DFT results

Task: estimate the harmonic transition-state theory on r²SCAN+rVV10//rev-vdW-DF2 result for the dissociation of adsorbed CH3NCH(O)O into adsorbed CH3NCHO and O on Cu(111) (remark: the same calculation in rev-vdW-DF2 missed its lab check on barriers).
Answer: 200 °C forward rate constant, log10(k/s⁻¹) 10.8, 300 °C forward rate constant, log10(k/s⁻¹) 11.1, 400 °C forward rate constant, log10(k/s⁻¹) 11.4 and common logarithm of the rate constant of the back reaction in s⁻¹ per site, at 300 °C and unit coverages 0.7

Q: What does harmonic transition-state theory on r²SCAN+rVV10//rev-vdW-DF2 give for the reaction CH3CH2C(O)CHCCHC* → CH3CHC(O)CHCCHC* + H* on Ru(0001) (remark: the same calculation in rev-vdW-DF2 missed its lab check on barriers)?
A: The 200 °C forward rate constant, log10(k/s⁻¹) is 10.2, the 300 °C forward rate constant, log10(k/s⁻¹) is 10.7, the 400 °C forward rate constant, log10(k/s⁻¹) is 11.1 and the common logarithm of the rate constant of the back reaction in s⁻¹ per site, at 300 °C and unit coverages is 7.4.

Task: estimate the harmonic transition-state theory on RPBE//rev-vdW-DF2 result for RhCl(CO)2* → Rh(CO)2* + Cl* on Rh(111) precovered with 6.0 NH/nm² (surface cell area 1.01 nm²) (remark: the layer rearranges into a higher form than its reference, and a lower one may exist; the barrier may be too high, as the path starts above the reactants' lowest state; the saddle has no imaginary mode on a rigid slab; may be too fast, as any rise to the separated fragments isn't counted).
Answer: 200 °C forward rate constant, log10(k/s⁻¹) 7.8, 300 °C forward rate constant, log10(k/s⁻¹) 8.8 and 400 °C forward rate constant, log10(k/s⁻¹) 9.5

Task: estimate the harmonic transition-state theory on r²SCAN+rVV10//rev-vdW-DF2 result for dissociation of adsorbed O2 into 2 adsorbed O atoms on Ir(111) (remark: the same calculation in rev-vdW-DF2 missed its lab check on barriers).
Answer: 200 °C forward rate constant, log10(k/s⁻¹) 10.9, 300 °C forward rate constant, log10(k/s⁻¹) 11.3, 400 °C forward rate constant, log10(k/s⁻¹) 11.6, common logarithm of the rate constant of the back reaction in s⁻¹ per site, at 300 °C and unit coverages -11.0 and log10 of the reactive sticking coefficient at 300 °C 0.0

Task: estimate the harmonic transition-state theory on rev-vdW-DF2 result for the reaction of Al(N(CH3)2)3* with TaF5* to form Al(N(CH3)2)3F* and TaF4* on Al-terminated Al3Ta(110) (remark: this method missed its lab check on barriers; the barrier may be too low, as DFT didn't follow the whole path).
Answer: 200 °C forward rate constant per site at unit coverages, log10(k/s⁻¹) 4.8, 300 °C forward rate constant per site at unit coverages, log10(k/s⁻¹) 6.3, 400 °C forward rate constant per site at unit coverages, log10(k/s⁻¹) 7.3 and common logarithm of the rate constant of the back reaction in s⁻¹ per site, at 300 °C and unit coverages 6.5

Task: estimate the harmonic transition-state theory on r²SCAN+rVV10//rev-vdW-DF2 result for the surface reaction CH3CHCH(a) → CH3CCH(a) + H(a) on the N termination of ε-TaN(10-11) (remark: the same calculation in rev-vdW-DF2 missed its lab check on barriers).
Answer: 200 °C forward rate constant, log10(k/s⁻¹) 8.4, 300 °C forward rate constant, log10(k/s⁻¹) 9.3, 400 °C forward rate constant, log10(k/s⁻¹) 10.0 and common logarithm of the rate constant of the back reaction in s⁻¹ per site, at 300 °C and unit coverages 1.2

Task: estimate the harmonic transition-state theory on r²SCAN+rVV10//rev-vdW-DF2 result for the reaction NH2* + O* → NH* + OH* on the Al/Sc-terminated Al3Sc(111) surface (remark: the same calculation in rev-vdW-DF2 missed its lab check on barriers).
Answer: 200 °C forward rate constant per site at unit coverages, log10(k/s⁻¹) 3.3, 300 °C forward rate constant per site at unit coverages, log10(k/s⁻¹) 5.0, 400 °C forward rate constant per site at unit coverages, log10(k/s⁻¹) 6.2 and common logarithm of the rate constant of the back reaction in s⁻¹ per site, at 300 °C and unit coverages 9.1

Task: estimate the harmonic transition-state theory on optB88-vdW//rev-vdW-DF2 result for the reaction Ti(CH3)2Cp2* + H* → Ti(CH3)2(Cp)* + CpH* on Al-terminated Al3Ti(110) (remark: the same calculation in rev-vdW-DF2 missed its lab check on barriers; only an estimate, as no saddle converged).
Answer: 200 °C forward rate constant per site at unit coverages, log10(k/s⁻¹) -6.5, 300 °C forward rate constant per site at unit coverages, log10(k/s⁻¹) -3.0, 400 °C forward rate constant per site at unit coverages, log10(k/s⁻¹) -0.5 and common logarithm of the rate constant of the back reaction in s⁻¹ per site, at 300 °C and unit coverages -3.8

Q: What does harmonic transition-state theory on r²SCAN+rVV10//rev-vdW-DF2 give for the dissociation of adsorbed CCHC(C)O into adsorbed CCC(C)O and H on Mo(110) (remark: the same calculation in rev-vdW-DF2 missed its lab check on barriers)?
A: The 200 °C forward rate constant, log10(k/s⁻¹) is 4.1, the 300 °C forward rate constant, log10(k/s⁻¹) is 5.7, the 400 °C forward rate constant, log10(k/s⁻¹) is 6.8 and the common logarithm of the rate constant of the back reaction in s⁻¹ per site, at 300 °C and unit coverages is 4.2.

Q: What does harmonic transition-state theory on optB88-vdW//rev-vdW-DF2 give for the reaction AlH(N(CH3)2)* → AlH* + N(CH3)2* on Al/Co-terminated CoAl(110) (remark: the same calculation in rev-vdW-DF2 missed its lab check on barriers)?
A: The 200 °C forward rate constant, log10(k/s⁻¹) is -1.5, the 300 °C forward rate constant, log10(k/s⁻¹) is 0.7, the 400 °C forward rate constant, log10(k/s⁻¹) is 2.3 and the common logarithm of the rate constant of the back reaction in s⁻¹ per site, at 300 °C and unit coverages is 8.5.

Task: estimate the harmonic transition-state theory on rev-vdW-DF2 result for SiH2I2* ⟶ SiHI2* + H* at the Si-terminated (011) facet of RhSi (MnP structure type, lattice constants b < a < c) (remark: this method missed its lab check on barriers; it probably has a faster way to split; the saddle is mainly another motion than the bond's breaking).
Answer: 200 °C forward rate constant, log10(k/s⁻¹) 12.0, 300 °C forward rate constant, log10(k/s⁻¹) 12.1, 400 °C forward rate constant, log10(k/s⁻¹) 12.1, common logarithm of the rate constant of the back reaction in s⁻¹ per site, at 300 °C and unit coverages 0.2 and log10 of the reactive sticking coefficient at 300 °C 0.0

Task: estimate the harmonic transition-state theory on optB88-vdW//rev-vdW-DF2 result for the reaction Ni(C2H5)Cl* → NiCl* + C2H5* on Ni(111) (remark: the same calculation in rev-vdW-DF2 missed its lab check on barriers).
Answer: 200 °C forward rate constant, log10(k/s⁻¹) 7.6, 300 °C forward rate constant, log10(k/s⁻¹) 8.5, 400 °C forward rate constant, log10(k/s⁻¹) 9.1 and common logarithm of the rate constant of the back reaction in s⁻¹ per site, at 300 °C and unit coverages 11.8